DFT results

HSE06 run on diamond cubic Si, substitutional Al complexed with O in an interstitial position (Al_Si–O_i), charge 0, spin 1/2, about Cs symmetry, nucleus: O with 1 Si at 1.61 Å and 1 Al at 1.69 Å, part of the defect, 2.86 Å from the atom with the most spin (remark: this charge is never the stable one; probably depends on the cell's size; sensitive to the k-mesh; rough, as it's sensitive to the k-mesh) finished: ¹⁷O Fermi contact term = -21.5 MHz, anisotropic part b of the ¹⁷O hyperfine interaction (A∥ = a_iso + 2b) = -4.52 MHz
LAK on r2SCAN geometries run on a-In–Ga–Zn–O with cation ratio In:Ga:Zn = 1:3:6, Zn atom (bonded to 4 O; to 5 O without the defect; 2.38 Å from the defect) at an O vacancy holding two H (charge +2; as one H on metal and a hydroxyl; the missing O was bonded to 1 Ga and 3 Zn; nearest metals Ga at 1.7 Å, Zn at 2.0 Å, Zn at 2.1 Å, Zn at 2.4 Å and Ga at 3.3 Å) (remark: such values missed their lab check; a learned potential made the glass; includes a lasting rearrangement of the glass) finished: QCC C_Q for Zn-67 = -15.2 MHz
B2GP-PLYP-D3(BJ)//ωB97X-D3(BJ) run on gas-phase dissociative electron attachment e⁻ + Ti(NEtMe)3 → Ti(NEtMe)2 + NEtMe⁻ (remark: not checked against measurements) finished: thermodynamic threshold (T = 0 K) = 3.04 eV
transition-state theory on r2SCAN+rVV10 with PBEsol's prefactor run on single Ir adatom on a pseudomorphic Ir bilayer on the Rh(111) surface (remark: not checked against measurements; the program warned about an electronic state; functionals disagree on its spin; the slab's magnetism may be an artefact; the added element's arrangement is assumed) finished: per-path rate constant for hopping in the lowest-barrier direction at 25 °C = 1.2e+07 s⁻¹, per-path rate constant for hopping in the lowest-barrier direction at 100 °C = 1.4e+08 s⁻¹, per-path rate constant for hopping in the lowest-barrier direction at 250 °C = 2.2e+09 s⁻¹, per-path rate constant for hopping in the lowest-barrier direction at 400 °C = 1e+10 s⁻¹
B2GP-PLYP-D3(BJ)//ωB97X-D3(BJ) run on the gas-phase dissociative ionization e⁻ + Ta(SH)2 → Ta(SH) + SH⁺ + 2 e⁻ (remark: not checked against measurements; a ground state's spin is unsure; spin-contaminated) finished: thermodynamic threshold (T = 0 K) = 14.34 eV
HSE06 run on Si vacancy near the interface of SiO2 on Si(001) under 1.5% biaxial tension, 2.1 Å into the Si from interface 1, at a site bonded to 4 Si (remark: one site in one model; the defect moves or rebonds away from this site; includes a wider rearrangement of the stack; a lower state of another sort isn't counted; this method missed its lab check) finished: effective Hubbard correlation energy U of the defect at charge 0 = 0.99 eV, effective Hubbard correlation energy U of the defect at charge -1 = 0.03 eV
r2SCAN molecular dynamics run on ML MoS2, one impact of a neutral 15 eV Ar atom, incident along the normal, aimed at a point 0.1 Å from the middle of the widest gap between the top atoms, on a line that passes 1.73 Å from S at the top and 1.87 Å from S at the top, slab at 0 K (remark: one trajectory, not a mean) finished: final Ek(remaining atoms) at t = 182 fs = 4.99 eV, change in potential energy ΔU at the end of the trajectory, t = 182 fs = 4.17 eV, final energy loss to the surrounding solid through damping after 182 fs = 0.23 eV
r2SCAN + transition-state theory with r2SCAN vibrations run on Rh2Si in No. 62, stoichiometric crystal (remark: this method missed its lab check on diffusion in compounds; a lower path may exist) finished: activation energy for net-transport (non-tracer) diffusion of whole formula units along the a axis at 300 °C = 4.08 eV, log10 Da of whole formula units (Da in cm²/s, net transport along a, not tracer) at 100 °C = -54.4, log10 Da of whole formula units (Da in cm²/s, net transport along a, not tracer) at 300 °C = -35.2, log10 Da of whole formula units (Da in cm²/s, net transport along a, not tracer) at 400 °C = -29.9, pre-exponential D0 of the net-transport diffusivity of entire formula units in the a direction (not a tracer diffusivity) = 4 cm²/s, activation volume for net-transport (non-tracer) diffusion of whole formula units along the a axis = 1.28 atomic volumes
scalar-relativistic ωB97M-V run on an isolated pair of neutral Ir atoms, lowest electronic state found, relative to the separate atoms (remark: not checked against measurements; lacks spin-orbit coupling, which matters here) finished: energy relative to the separated atoms at R = 1.1 Å = 186.1 eV, energy relative to the separated atoms at R = 1.2 Å = 112.1 eV, energy relative to the separated atoms at R = 1.3 Å = 66.66 eV, energy relative to the separated atoms at R = 1.4 Å = 38.85 eV, energy relative to the separated atoms at R = 1.5 Å = 21.85 eV, energy relative to the separated atoms at R = 1.6 Å = 11.55 eV
r2SCAN run on amorphous In-Zn-O with In:Zn = 1:3, Zn atom (bonded to 3 O; 3.08 Å from the defect) at interstitial H (charge -1; as a hydroxyl; nearest metals Zn at 2.3 Å, Zn at 2.4 Å, Zn at 2.5 Å, Zn at 2.7 Å and Zn at 2.9 Å) (remark: not checked against measurements; a learned potential made the glass; it may ionize in a larger cell; metals trap two of the electrons, and in HSE06 such forms are almost never as stable as charge +1; includes a lasting rearrangement of the glass; without the cell's charged background, about 0.2 eV higher per unit of positive charge; with the core hole its sign may differ) finished: initial-state Zn 1s core-level shift (CLS) from the mean Zn binding energy in the defect-free film = 1.20 eV, initial-state Zn 1s core-level binding energy shift relative to the same atom in the defect-free structure = -0.01 eV
LDA run on 3L-MoSe2 with AbA/CaC/AbA stacking order, sites lettered from the bottom, anions in capitals (remark: not checked against measurements; the LDA lacks long-range dispersion) finished: interlayer binding energy per interface = 12.95 meV Å⁻²
ωB97M(2)//PBE0-D3(BJ) run on the gas-phase reaction Cu(NEtMe) → Cu(NHMe) + C2H4 (remark: not checked against measurements) finished: reaction enthalpy at 298 K = 84.5 kJ mol⁻¹
HSE06 run on zinc-blende ZnSe, Fe in an interstitial position (Fe_i) finished: minimum Fe–Se interatomic distance in charge state +2 = 2.45 Å, minimum Fe–Zn interatomic distance in charge state +1 = 2.60 Å
PBEsol ΔSCF on r2SCAN geometries run on wurtzite AlN in No. 186, Si-on-Al substitution complexed with a vacancy on the N sublattice (SiAl–VN), charge 0, atom: Si with 3 N at 1.82 to 1.85 Å, part of the defect (remark: such values missed their lab check; the frozen core may make Si's shifts 10 to 20% too large) finished: Si 2p core-level binding energy shift relative to substitutional Si on the Al site in charge state +1 = -2.04 eV
CCSD(T)//ωB97X-D3(BJ) run on appearance of I⁺ from gaseous BI2 under electron impact (co-products: BI + 2 e⁻) (remark: not checked against measurements) finished: thermodynamic threshold (T = 0 K) = 12.23 eV
r2SCAN with half a core hole run on a-In–Ga–Zn–O with cation ratio In:Ga:Zn = 5:1:3, O atom (neighbours Ga at 1.87 Å (which has 4 O), Zn at 2.00 Å (4 O), In at 2.15 Å (5 O), In at 2.43 Å (6 O)), defect-free, quenched sample 2, 1 eV broadening, energy scale calibrated to ZnO's measured peak (remark: such values missed their lab check; a learned potential made the glass) finished: O K-edge absorption onset at a cross section of 0.25 Mb = 532.53 eV, centre of gravity of the oxygen K-edge X-ray absorption spectrum over 528–548 eV = 538.50 eV, O K-edge XANES peak energy (peak 1 of 3) = 534.6 eV, E_peak (O K-edge XAS, 2nd of 3 peaks) = 536.6 eV, oxygen K-edge NEXAFS peak position (3rd peak out of 3) = 539.4 eV